ScPuCl5 [C2/c] by r²SCAN+rVV10 -> effective density of states in the valence band at 300 K 3.4e+20 cm^-3, energy offset ΔE to the next same-spin valence band 0.14 eV
Zr3GeC [Cmcm] by r²SCAN -> density of states at the Fermi energy 0.49 per eV per atom
Ba2Pt6AlSi [R-3m] by r²SCAN -> real relative permittivity (n² − k²) at 633 nm 2.6, imaginary part of the dielectric constant at a wavelength of 633 nm 17
Gd$_2$NCl$_3$ [#60] by r²SCAN -> largest magnetic moment from the spin density integrated over an atomic sphere 6.85 μB, splitting between spin-up and spin-down bands averaged over the top 1 eV of filled states 0.014 eV, mean spin-splitting energy over the first 1 eV of the unoccupied bands 0.003 eV, altermagnetic stabilisation energy, min E$_{other}$ − min E$_{AM}$ 0.0 meV per magnetic atom
Nb2NiSeS4 [Cmcm] by r²SCAN+rVV10 -> reflectivity at 450 nm 38 %, reflectivity at 550 nm 38 %, reflectivity at 633 nm 43 %, reflectivity at 650 nm 43 %
TiCrMn2 [Fm-3m] by r²SCAN -> mean Bader basin volume V$_{Bader}$ of Ti 10.8 Å3, mean Bader basin volume V$_{Bader}$ of Cr 13.8 Å3, mean Bader basin volume V$_{Bader}$ of Mn 15.6 Å3
HfMn$_2$Ge$_2$ [#139] by r²SCAN -> imaginary part of the interband dielectric function at 0.5 eV 48, imaginary part of the interband dielectric function at 0.75 eV 36, imaginary part of the interband dielectric function at 1 eV 25, imaginary part of the interband dielectric function at 1.25 eV 23, imaginary part of the interband dielectric function at 1.5 eV 21, imaginary part of the interband dielectric function at 2 eV 18
Na$_3$Pb$_2$PaSe$_6$ [#12] by r²SCAN+rVV10 -> selenium 4p occupation number per atom 4.7, Se 4p-band center vs. VBM (occupied states) -1.83 eV